crystal, system, method, remark, "Eb,F (positive if bound) w.r.t. interstitial F 4.7 Å into amorphous Si₃N₄ at EF = EV(GaN) [eV]", "energy gained by binding F, relative to interstitial F 4.7 Å into a-Si₃N₄, for EF at the centre of the GaN gap [eV]", "Eb,F (positive if bound) w.r.t. interstitial F 4.7 Å into amorphous Si₃N₄ at EF = EC(GaN) [eV]"
"dangling bond on a Si atom bonded to three N, with F added, near the interface of Si₃N₄ on GaN(11̄00)", 4.5 Å into the a-Si₃N₄ from interface 1, r2SCAN meta-GGA, "one site in one model; the site was built around H, so may be tight; a lower structure may be missing; not checked against measurements", 2.28, 2.28, 2.28